SevenNet-0 (machine-learned potential) predicts that BaHgGe (space group P6<sub>3</sub>/mmc) has a mean atomic volume of 31.5 Å3/atom.
DFT (r2SCAN) predicts that Cu3SbS4 (space group Amm2) (Imm2 order) (remark: doubtful: a label or description may not fit the structure that was computed) has a formation energy from the elements of -0.26 eV atom⁻¹. When Cu3SbS4 (I-42m) is measured, the formation enthalpy is -200 kJ/mol (298 K, EMF).